HfZr$_3$Pb$_8$ [Cm] by vdW-DF-cx (remark: doubtful: it includes the strain energy of another functional's geometry) -> alloy formation enthalpy from the Cmcm parent compounds ZrPb$_2$ and HfPb$_2$ 0.230 meV per atom